Within r2SCAN+U, Cr5O12 (Pbcn) is found to have an enthalpy of formation of -1.84 eV per atom. When it is measured, the formation enthalpy is -1.7613 eV/atom (298 K). barium fluorozirconate (Fm-3m) was studied in HSE06, where its enthalpy of formation equals -4.03 eV per atom. mercury(II) metavanadate (C2) was studied in r2SCAN, where its enthalpy of formation equals -1.99 eV per atom. Within r2SCAN, LaRh3B2 (P6/mmm) is found to have an enthalpy of formation of -0.72 eV per atom. Within r2SCAN, Rh2FeGa (I4/mmm) is found to have an enthalpy of formation of -0.55 eV per atom. Co4Sb2O7 (R3m) was studied in r2SCAN+U, where its enthalpy of formation equals -1.25 eV per atom. Within r2SCAN, RbCuSe2 (P4/mbm) is found to have an enthalpy of formation of -0.68 eV per atom. Within r2SCAN, Fe4ZrN5 (R3m) is found to have an enthalpy of formation of -0.46 eV per atom. Co3ZnH (P4/mmm) was studied in PBEsol, where its enthalpy of formation equals 0.00 eV per atom. TlSb4F13 (I-4) was studied in PBE, where its enthalpy of formation equals -2.28 eV per atom. FeVO3 (P6_3/mmc) was studied in r2SCAN+rVV10, where its enthalpy of formation equals -2.12 eV per atom. Within HSEsol, NaAuTe (P6_3/mmc) is found to have an enthalpy of formation of -0.58 eV per atom. Tl3AsS3 (R3m) was studied in r2SCAN+rVV10, where its enthalpy of formation equals -0.39 eV per atom. Nb4C2N (P2/c) was studied in r2SCAN, where its enthalpy of formation equals -0.82 eV per atom. Within r2SCAN+U, Fe2ClF5 (C2) is found to have an enthalpy of formation of -2.30 eV per atom. CsFeSi2O6 (P1) was studied in r2SCAN+U, where its enthalpy of formation equals -2.60 eV per atom.